DFT results

Compound  Symmetry  Case  Functional  Remark  Result
amorphous-phase In2O3  -  O atom (bonded to 4 In at 2.09 to 2.22 Å), defect-free, quenched sample 5  r²SCAN with semicore states  such values missed their lab check; a learned potential made the glass  oxygen-17 quadrupolar coupling C_Q -0.87 MHz
HCl-adsorbed Si(100) (θ = 5.1 HCl/nm², clean starting surface: p(2×2), buckled dimers)  -  1.18 nm² cell  r²SCAN+rVV10  a rebuilt layer, which a real surface needn't reach; this method missed its lab check on level shifts  VBM of the upper half of the slab vs. vacuum -5.97 eV; lowest unoccupied state in the upper half of the slab, referenced to the vacuum level -4.42 eV
Al7BN8  Cm, No. 8  Ar_i center, an ordered alloy  r²SCAN with HSE06 band edges  the carriers may be the host's own; a lower state may be missing; the guest may have taken a host atom's site; an unsure finite-size correction; the host's gap may be too narrow  (+3/+2) defect level above the top of the valence band 1.20 eV; (+3/+2) defect level below the bottom of the conduction band 3.89 eV
amorphous InGaZnO4 surface model (OH coverage = 6.9 nm⁻²)  -  band of the scissor of SiH2 bonded to two O (one mode per cell) at the reacting site after the step O-H* + O-SiH3* → (O)2SiH2* + H2 (earlier: SiH3(NiPr2) binds at O-H and loses NiPr2 as HNiPr2), 1.2 nm² cell  GGA-PBEsol  such values missed their lab check in r2SCAN+rVV10; one small patch, and a learned potential made the glass; the product may have lower forms  harm. freq. 946 cm^-1
amorphous In-Ga oxide (In:Ga = 2:1)  -  In atom (bonded to 5 O; 3.62 Å from the defect) at an O vacancy with one H 4.1 Å away (charge -1; as H on metal; the missing O was bonded to 1 In and 2 Ga; the metals nearest to the vacant site are In at 1.6 Å, In at 1.6 Å, In at 2.9 Å, In at 3.2 Å and Ga at 3.5 Å)  r²SCAN  such values missed their lab check, which had only other elements; a learned potential made the glass; metals trap two of the electrons, and in HSE06 such forms are almost never as stable as charge +1  nuclear quadrupole interaction constant C_Q(¹¹⁵In) -190 MHz; η (EFG) 0.66
Si3H8 adsorbed on Si-terminated tetragonal WSi2(112) precovered with 12.9 O per nm²  -  1.24 nm² cell  rev-vdW-DF2  the surface itself rearranges; it may split as it lands; may include a further rebuilding of the surface  net adsorbate charge (Bader partitioning of the electron density) 0.11 e; adsorption-induced work function shift Δφ -0.79 eV; top harmonic vibrational frequency of the adsorbed species 2193 cm^-1
MoP  P-6m2, No. 187  interstitial O (O_i) diffusion, in the fastest direction, nearly isotropic, under 1 bar of O2, as if the solution stayed dilute and no compound formed  r²SCAN+rVV10 + harmonic transition-state theory on rescaled r²SCAN geometries and vibrations  not checked against measurements  log10 P (permeability in atoms/m/s, T = 100 °C) -16.2; log10 P (permeability in atoms/m/s, T = 400 °C) -0.8; log10 P (permeability in atoms/m/s, T = 800 °C) 6.4
wurtzite Al0.75Sc0.25N with 4.17% of the anions replaced by P  -  stress-free, one quasi-random Al36Sc12P2N46 cell, uniform polarization reversal through the layered hexagonal structure  HSE06 on r²SCAN+rVV10 geometries  -  calculated band gap (at the transition state) 2.52 eV
reaction SiH3Cl* → SiH2Cl* + H* on Si-terminated NbSi2(10-12) precovered with 3.9 N(CH3)2 per nm²  -  1.53 nm² cell  optB88-vdW//rev-vdW-DF2  the same calculation in rev-vdW-DF2 missed its lab check on clean surfaces' barriers; the layer rearranges into a higher form than its reference, and a lower one may exist; it binds differently on the clean surface  difference in gas-referenced transition-state energy between the covered and clean surfaces (covered − clean) 0.73 eV
Ge-I  -  Cu_Ge center, at the measured lattice, charge -1, spin 1, about C3v symmetry, nucleus: Ge with 4 Ge at 2.45 Å, 6.2 Å from the atom with the most spin, mean of 3 alike  r²SCAN on HSE06 geometries  the ground state is unsure; probably depends on the cell's size; sensitive to the k-mesh  atomic spin population (Voronoi partitioning) 0.019 electrons
bare Ru(0001)  -  band of the Ru-C stretch of CH bonded to two C and Ru (mixed with the skeletal bend at CH bonded to two C and Ru; the higher in wavenumber of 2 such; one mode per cell) at the reacting site after the step aniline → NHPh* + H* (aniline dissociates at a bond to H), 1.0 nm² cell  GGA-PBEsol  not checked against measurements; the product may have lower forms  IR intensity per cell with the field normal to the surface 0.1 km/mol
third transition state (TS3) for H2O2 cleaving the Ge-O bond of the Ge(OGeH3)(OH)2-OGeH3 cluster model of GeO2 in aqueous solution, with the O-O bond of H2O2 retained  -  3 further explicit waters, etchant at 1 mol/L, associative path; at this point: Ge-O breaks  ωB97M-V/SMD//B3LYP-D4  -  Ge-O Wiberg bond order (bond to the leaving group) 0.15; net atomic charge of the germanium centre from intrinsic atomic orbitals 1.73 e; leaving-oxygen IAO charge -0.84 e